hybrid DFT (HSE06) run on orthorhombic InMg2AgSe4 [Pmn2_1] finished: calculated Eg (direct) = 2.26 eV
r2SCAN+rVV10 run on tetragonal BeCu2SiTe4 [I-4] finished: frequency of the lowest-lying optic mode at the zone centre = 63 cm^-1, wavenumber of the highest vibrational mode at the Brillouin zone center with TO–LO splitting = 456 cm^-1, inverse effective dielectric constant (1/ε∞ − 1/ε_0) = 0.00855